Calculated properties

Calculations on an isolated sheet of monoclinic CIY (C2/m) (1 layer) with r²SCAN+rVV10 yield a density of states within about 0.2 eV of the Fermi energy of 0.297 states/eV per atom. With DFT (PBEsol), we obtain for the (101) facet of θ-Al2Cu (7.5 Å film) a density of states within about 0.2 eV of the Fermi energy of 0.366 states/eV per atom. With DFT (PBEsol), we obtain for the (100) facet of monoclinic Co3Cu2Ni (C2/m) (8.3 Å film) a density of states within about 0.2 eV of the Fermi energy of 1.357 states/eV per atom, a near-EF spin polarization of -74.74 % and a largest local magnetic moment (spin contribution) of 1.741 Bohr magnetons. With DFT-LDA, we obtain for monoclinic HfSe2Te2Ti (P2/m) (remark: doubtful: the k-mesh, or the interpolation on it, may be too coarse) a density of states within about 0.2 eV of the Fermi energy of 0.343 states/eV per atom.